DFT results

DFT-r2SCAN gives Sb at the As position (SbAs) in monoclinic Ni₅As (nickel arsenide) (C2/m) (on 1 of 6 sublattice sites) a density of states within about 0.4 eV of the Fermi energy of 1.249 states/eV per atom. DFT-r2SCAN predicts that monoclinic intermetallic VPd₆Cu₂ (C2/m) has a density of states within about 0.4 eV of the Fermi energy of 0.830 states/eV per atom. DFT-PBEsol gives Ti substituting for Hf in Hf2Zr3Sb3 (P63/mcm) (1 in 8) a density of states within about 0.4 eV of the Fermi energy of 0.857 states/eV per atom. r2SCAN+rVV10 predicts that neutral antisite Cu on the Ni sublattice (CuNi) in monoclinic intermetallic NiCu₂Al (Cm) (36-atom supercell) has a density of states within about 0.4 eV of the Fermi energy of 0.436 states/eV per atom. DFT-r2SCAN predicts that Sb at the Ti position (SbTi) in γ-TiAl (P4/mmm) (on 1 of 16 sublattice sites) has a density of states within about 0.4 eV of the Fermi energy of 0.731 states/eV per atom. DFT-HSE06 predicts that body-centered cubic Ta has a density of states within about 0.4 eV of the Fermi energy of 1.083 states/eV per atom. DFT-r2SCAN gives orthorhombic intermetallic CuMn₂Sn₂ (Pmma) a density of states within about 0.4 eV of the Fermi energy of 0.523 states/eV per atom, a spin polarization around the Fermi energy of -31.70 % and a maximum site-projected spin moment of 3.592 μB. r2SCAN+D3(BJ) predicts that tetragonal Cu₂AsO₄ (I4₁/amd) has a density of states within about 0.4 eV of the Fermi energy of 0.297 states/eV per atom, a spin polarization around the Fermi energy of -99.01 % and a maximum site-projected spin moment of 0.391 μB.